First-principles data

At the r2SCAN+rVV10//rev-vdW-DF2 level, SiH$_{2}$Cl$_{2}$* dissociation into SiH$_{2}$Cl* and Cl* on Si-terminated Mo$_{3}$Si(110) with 14.8 preadsorbed F atoms per nm² (1.35 nm² cell) (remark: the same calculation in rev-vdW-DF2 missed its lab check on clean surfaces' barriers; the layer has a lower arrangement that the search missed; the surface itself rearranges; counts from the reactant's rearranged layer; the top may be too high, as its layer is in a higher form than the reactant's; may include a further rebuilding of the surface) shows an energy of the transition state relative to the gas-phase reactant of 1.89 eV. According to optB88-vdW//rev-vdW-DF2, the reaction RuCl2(CO)3* → RuCl(CO)3* + Cl* on Ru(0001) precovered with 3.9 CH3 per nm² (1.02 nm² cell) (remark: the same calculation in rev-vdW-DF2 missed its lab check on clean surfaces' barriers) has an energy of the transition state relative to the gas-phase reactant of -4.38 eV and an energy of the transition state less that on the clean surface, both relative to the gas of 0.34 eV.